First-principles data

Sr2Fe2OSe2F2 in I4/mmm | r²SCAN+U | shear modulus: 40 GPa | Young's modulus: 101 GPa
PrPd5Al2 in I4/mmm | r²SCAN | shear modulus: 53 GPa | Young's modulus: 141 GPa
AgMnF5 in C2/c | r²SCAN | shear modulus: 13 GPa | Young's modulus: 35 GPa
BaCuSF in P4/nmm | r²SCAN+rVV10 | shear modulus: 32 GPa | Young's modulus: 84 GPa
Mg2ZnSe2S in Cc | r²SCAN+rVV10 | shear modulus: 21 GPa | Young's modulus: 57 GPa
Pd5Cd3 in Cmmm | r²SCAN | shear modulus: 40 GPa | Young's modulus: 109 GPa
Ni3Si2O5(OH)4 in P31m | r²SCAN | shear modulus: 33 GPa | Young's modulus: 85 GPa
Sr3Lu4O9 in R3 | r²SCAN | shear modulus: 57 GPa | Young's modulus: 150 GPa
TaFe2B2 in P4/mbm | r²SCAN | shear modulus: 94 GPa | Young's modulus: 247 GPa
Gd2Ni3Si in R-3m | r²SCAN+rVV10 | shear modulus: 55 GPa | Young's modulus: 144 GPa
Ni4Zn3Si in P4/mmm | r²SCAN | shear modulus: 67 GPa | Young's modulus: 177 GPa
GeSiTe3 in P-1 | r²SCAN+rVV10 | shear modulus: 6 GPa | Young's modulus: 16 GPa
Li2Ca in Fd-3m | r²SCAN | shear modulus: 7 GPa | Young's modulus: 19 GPa
ScRuIn in P-62m | r²SCAN | shear modulus: 15 GPa | Young's modulus: 43 GPa
Sc4Se3S in Cmmm | r²SCAN+rVV10 | shear modulus: 49 GPa | Young's modulus: 125 GPa
Cu4Hg8PdGa3S16 in I-4 | r²SCAN | shear modulus: 23 GPa | Young's modulus: 61 GPa
Ag8Hg3Ge4WO16 in P1 | r²SCAN | shear modulus: 12 GPa | Young's modulus: 35 GPa
YPt2Au3 in Imm2 | r²SCAN | shear modulus: 52 GPa | Young's modulus: 140 GPa
PaFeAl in C2/m | r²SCAN | shear modulus: 66 GPa | Young's modulus: 167 GPa
Ti3SnO in Pm-3m | r²SCAN | shear modulus: 75 GPa | Young's modulus: 189 GPa
Mg4CdFe3P16O48 in P-1 | r²SCAN+U | shear modulus: 41 GPa | Young's modulus: 102 GPa
Ca3MgSe4 in Cmmm | r²SCAN+rVV10 | shear modulus: 38 GPa | Young's modulus: 92 GPa
Cs2SnSe3 in C2/m | r²SCAN+rVV10 | shear modulus: 5 GPa | Young's modulus: 14 GPa
W31Cd in Fm-3m | DFT-LDA | shear modulus: 150 GPa | Young's modulus: 390 GPa
Lu2Pt in Pnma | r²SCAN | shear modulus: 29 GPa | Young's modulus: 78 GPa
ThAuAl2 in Cmcm | r²SCAN | shear modulus: 32 GPa | Young's modulus: 88 GPa
Ti6GaC4 in Pmmn | r²SCAN | shear modulus: 137 GPa | Young's modulus: 327 GPa
MnZr2N3 in Immm | r²SCAN | shear modulus: 141 GPa | Young's modulus: 356 GPa
Ba2CuSn3 in Fmmm | r²SCAN | shear modulus: 29 GPa | Young's modulus: 70 GPa
Cr2Rh4C in P-3m1 | r²SCAN | shear modulus: 155 GPa | Young's modulus: 385 GPa
RhPS in P213 | r²SCAN+rVV10 | shear modulus: 118 GPa | Young's modulus: 290 GPa
SrCdGe in Pnma | r²SCAN | shear modulus: 30 GPa | Young's modulus: 75 GPa